Computed values

According to r2SCAN+rVV10, a loss peak (mostly the O-H stretch of weakly hydrogen-bonded OH bonded to Si; the higher in wavenumber of 2 such) in the infrared difference spectrum (after less before, reacting groups only, field normal to the surface, 20 cm-1 line width) of the step O-H* + SiMe2(NMe2)2 → O-SiMe2(NMe2)* + HNMe2 on α-cristobalite SiO2(101) surface with 4.9 single silanol groups per nm² (1.6 nm² cell) (remark: not checked against measurements; the product may have lower forms) has a loss of infrared intensity per cell, expressed as that of a single line of equal height of 8.4 km/mol.
At the r2SCAN+rVV10 level, a loss peak (mostly the O-H stretch of hydrogen-bonded OH bonded to two Hf) in the infrared difference spectrum (after less before, reacting groups only, field normal to the surface, 20 cm-1 line width) of the step O-H* + GaEt3 → O-GaEt2* + C2H6 on hydroxylated m-HfO2(-111) with 2.3 terminal and 2.3 bridging OH groups per nm² (1.3 nm² cell) (remark: not checked against measurements; the product may have lower forms) shows a loss of infrared intensity per cell, expressed as that of a single line of equal height of 38 km/mol.